HSE06 run on cristobalite-like GeSe2 in I-42d, Rh_Ge defect finished: distance from the Rh atom to its nearest neighbour, Se (charge -3) = 2.38 Å, displacement of the Rh atom from the lattice site (charge -3) = 0.59 Å